Computed values

[r2SCAN+rVV10] C16H13BrN2O5Pd (P-1): mean Bader basin volume (N) = 11.9 Å³, mean Bader basin volume (H) = 6.5 Å³, mean Bader basin volume (Pd) = 19.4 Å³, mean Bader basin volume (C) = 8.9 Å³, mean Bader basin volume (O) = 14.8 Å³, mean Bader basin volume (Br) = 39.1 Å³